DFT results

Ni (nickel) [#225], freestanding 0.8 nm thick membrane with (111) surface orientation, made, 4 atomic layers thick, [1-21] transport direction, T = 300 K by RPBE on rescaled PBEsol geometries (remark: not checked against measurements) → ballistic-limit G/W 14.8 G₀/nm, ballistic conductance per unit cross-sectional area 1.39 ×10¹⁵ S/m², bulk-normalized ballistic conductance per area 0.805, σ/σ_bulk (same constant τ) 0.894, percentage of ballistic conductance carried by majority-spin electrons 35 %
TaN [Fm-3m], free-standing 2.92 nm thick (111) film, 23 atomic layers, both faces Ta-terminated, 300 K, current along [10-1] by PBEsol on rescaled r2SCAN geometries (remark: not checked against measurements) → width-normalised ballistic conductance for a chemical potential shift of -0.2 eV 35.9 G₀/nm, width-normalised ballistic conductance for a chemical potential shift of -0.1 eV 35.0 G₀/nm, width-normalised ballistic conductance for a chemical potential shift of +0.1 eV 35.7 G₀/nm, width-normalised ballistic conductance for a chemical potential shift of +0.2 eV 38.6 G₀/nm
Cu2Al3 [P-3m1], free-standing 1.43 nm thick (11-20) film, 7 atomic layers, 300 K, current along [1-100] by RPBE on rescaled r2SCAN geometries (remark: not checked against measurements) → ballistic-limit G/W 9.37 G₀/nm, ballistic conductance per unit cross-sectional area 0.497 ×10¹⁵ S/m², bulk-normalized ballistic conductance per area 0.803, σ/σ_bulk (same constant τ) 0.628
Au [Fm-3m], free-standing 0.71 nm thick (111) film, 3 atomic layers, with 6.8 H atoms/nm² adsorbed in an ordered layer on the top face, 300 K, current along [1-21] by DFT-r2SCAN (remark: not checked against measurements; the adsorbed layer is unstable against desorbing as molecules) → ballistic-limit G/W 6.52 G₀/nm, ballistic conductance per unit cross-sectional area 0.706 ×10¹⁵ S/m², bulk-normalized ballistic conductance per area 0.816, σ/σ_bulk (same constant τ) 0.599, ballistic conductance relative to the clean film along the same crystal direction 0.786
PdSi (palladium monosilicide) [#62], freestanding 1.84 nm thick membrane with (001) surface orientation, made, 24 atomic layers thick, terminated on each side by Si 0.73 Å above the next Pd plane before relaxation, current in the [010] direction at 300 K by DFT-r2SCAN (remark: not checked against measurements) → width-normalised ballistic conductance for a chemical potential shift of -0.2 eV 12.0 G₀/nm, width-normalised ballistic conductance for a chemical potential shift of -0.1 eV 11.4 G₀/nm, width-normalised ballistic conductance for a chemical potential shift of +0.1 eV 11.0 G₀/nm, width-normalised ballistic conductance for a chemical potential shift of +0.2 eV 10.8 G₀/nm
OsSi [Pm-3m], free-standing 1.91 nm thick (100) film, 13 atomic layers, both faces Si-terminated, 300 K, current along [011] by PBEsol + non-self-consistent spin-orbit coupling on rescaled r2SCAN geometries (remark: not checked against measurements; functionals differ widely on its moments; run without spin, though it may be magnetic) → ballistic-limit G/W 13.8 G₀/nm, ballistic conductance per unit cross-sectional area 0.560 ×10¹⁵ S/m², bulk-normalized ballistic conductance per area 1.64, σ/σ_bulk (same constant τ) 1.01
Al3Sc (scandium trialuminide) [#221], freestanding 1.3 nm thick membrane with (110) surface orientation, made, conduction along [1-10] at 300 K, ordered array of 4.2 oxygen adatoms per nm² on the upper face of 9 atomic layers ending in aluminum on both sides by RPBE on rescaled r2SCAN geometries (remark: not checked against measurements) → ballistic-limit G/W 5.95 G₀/nm, ballistic conductance per unit cross-sectional area 0.350 ×10¹⁵ S/m², bulk-normalized ballistic conductance per area 0.624, σ/σ_bulk (same constant τ) 0.292, ballistic conductance relative to the clean film along the same crystal direction 0.820
TaSi2 (tantalum disilicide) [#180], freestanding 1.75 nm thick membrane with (0001) surface orientation, made, 8 atomic layers thick, [10-10] transport direction, T = 300 K by DFT-r2SCAN (remark: not checked against measurements) → ballistic-limit G/W 9.44 G₀/nm, ballistic conductance per unit cross-sectional area 0.419 ×10¹⁵ S/m², bulk-normalized ballistic conductance per area 1.18, σ/σ_bulk (same constant τ) 0.805
MoSi2 (moly disilicide) [#139], freestanding 1.17 nm thick membrane with (001) surface orientation, made, 9 atomic layers, Si termination top and bottom, bulk-truncated d12(Si–Mo) = 1.29 Å, ordered N adatoms (9.7 nm⁻²) on the top face only, 300 K, I ∥ [010] by PBEsol on rescaled r2SCAN geometries (remark: not checked against measurements) → width-normalised ballistic conductance for a chemical potential shift of -0.2 eV 3.57 G₀/nm, width-normalised ballistic conductance for a chemical potential shift of -0.1 eV 4.31 G₀/nm, width-normalised ballistic conductance for a chemical potential shift of +0.1 eV 6.64 G₀/nm, width-normalised ballistic conductance for a chemical potential shift of +0.2 eV 7.36 G₀/nm
OsAl [Pm-3m], free-standing 0.42 nm thick (110) film, 2 atomic layers, 300 K, current along [001] by PBEsol on rescaled r2SCAN geometries (remark: not checked against measurements) → width-normalised ballistic conductance for a chemical potential shift of -0.2 eV 8.34 G₀/nm, width-normalised ballistic conductance for a chemical potential shift of -0.1 eV 8.29 G₀/nm, width-normalised ballistic conductance for a chemical potential shift of +0.1 eV 8.18 G₀/nm, width-normalised ballistic conductance for a chemical potential shift of +0.2 eV 7.51 G₀/nm
PtAl [P213], free-standing 0.73 nm thick (100) film, 6 atomic layers, both faces Al/Pt-terminated and cut 0.92 Å above the next Al/Pt layer, with 4.2 F atoms/nm² adsorbed in an ordered layer on the top face, 300 K, current along the more conductive in-plane <100> axis by DFT-r2SCAN (remark: not checked against measurements) → ballistic-limit G/W 3.61 G₀/nm, ballistic conductance per unit cross-sectional area 0.382 ×10¹⁵ S/m², bulk-normalized ballistic conductance per area 1.89, σ/σ_bulk (same constant τ) 1.85, ballistic conductance relative to the clean film along the same crystal direction 0.808
Pt2Si (diplatinum silicide) [#139], freestanding 0.33 nm thick membrane with (101) surface orientation, made, 3 atomic layers thick, terminated on each side by Pt 0.82 Å above the next Si plane before relaxation, current in the [1-1-1] direction at 300 K by PBEsol + non-self-consistent spin-orbit coupling on rescaled r2SCAN geometries (remark: not checked against measurements) → ballistic-limit G/W 3.42 G₀/nm, ballistic conductance per unit cross-sectional area 0.807 ×10¹⁵ S/m², bulk-normalized ballistic conductance per area 1.07, σ/σ_bulk (same constant τ) 0.727
Pt2Al3 [#164], freestanding 2.08 nm thick membrane with (0001) surface orientation, made, 20 atomic layers thick, terminated on each side by Al 0.97 Å above the next Pt plane before relaxation, current in the [11-20] direction at 300 K by DFT-r2SCAN (remark: not checked against measurements) → ballistic-limit G/W 12.7 G₀/nm, ballistic conductance per unit cross-sectional area 0.473 ×10¹⁵ S/m², bulk-normalized ballistic conductance per area 0.977, σ/σ_bulk (same constant τ) 0.933
PtAl2 [Fm-3m], free-standing 0.42 nm thick (110) film, 2 atomic layers, 300 K, current along [001] by PBEsol + non-self-consistent spin-orbit coupling on rescaled r2SCAN geometries (remark: not checked against measurements) → ballistic-limit G/W 4.47 G₀/nm, ballistic conductance per unit cross-sectional area 0.830 ×10¹⁵ S/m², bulk-normalized ballistic conductance per area 0.955, σ/σ_bulk (same constant τ) 0.538
TaC (tantalum(IV) carbide) [#225], freestanding 1.34 nm thick membrane with (100) surface orientation, made, 6 atomic layers thick, [001] transport direction, T = 300 K by PBEsol + non-self-consistent spin-orbit coupling on rescaled r2SCAN geometries (remark: not checked against measurements) → width-normalised ballistic conductance for a chemical potential shift of -0.2 eV 13.8 G₀/nm, width-normalised ballistic conductance for a chemical potential shift of -0.1 eV 14.3 G₀/nm, width-normalised ballistic conductance for a chemical potential shift of +0.1 eV 14.8 G₀/nm, width-normalised ballistic conductance for a chemical potential shift of +0.2 eV 16.0 G₀/nm
MoP [P-6m2], free-standing 0.84 nm thick (10-10) film, 6 atomic layers, unlike faces with the top one P-terminated, with 9.7 O atoms/nm² adsorbed in an ordered layer on the top face, 300 K, current along [1-210] by RPBE on rescaled r2SCAN geometries (remark: not checked against measurements; very sensitive to the Fermi level) → ballistic-limit G/W 5.65 G₀/nm, ballistic conductance per unit cross-sectional area 0.518 ×10¹⁵ S/m², bulk-normalized ballistic conductance per area 0.857, σ/σ_bulk (same constant τ) 0.580, ballistic conductance relative to the clean film along the same crystal direction 0.735
AuAl2 [Fm-3m], free-standing 0.69 nm thick (111) film, 6 atomic layers, both faces Al-terminated and cut 0.87 Å above the next Au layer, 300 K, current along [1-21] by RPBE on rescaled r2SCAN geometries (remark: not checked against measurements) → ballistic-limit G/W 6.93 G₀/nm, ballistic conductance per unit cross-sectional area 0.763 ×10¹⁵ S/m², bulk-normalized ballistic conductance per area 1.05, σ/σ_bulk (same constant τ) 0.725